transition-state theory on rev-vdW-DF2//r2SCAN+rVV10 predicts that the reaction O-H* + Hf(NMe2)4 → O-Hf(NMe2)3* + HNMe2 (Hf(NMe2)4 = tetrakis(dimethylamido)hafnium) at a full inhibitor layer of butyl(dimethylamino)dimethylsilane (bound by SiMe2(nBu)(NMe2) + H* → SiC6H15* + C2H7N; 2.1 per nm²) on amorphous SiO2 with 4.1 OH per nm² (1.45 nm² cell, gas at 10 Pa) (remark: not checked against measurements; from a constrained structure, not a true saddle; one patch of a glass that a learned potential made; the slab has a lower form; the true top may be higher; with estimated vibrations) has a log10(net TOF / s⁻¹) at 150 °C, without competing reactions of -12.1, a log10(net TOF / s⁻¹) at 250 °C, without competing reactions of -10.8 and a log10(net TOF / s⁻¹) at 350 °C, without competing reactions of -9.9.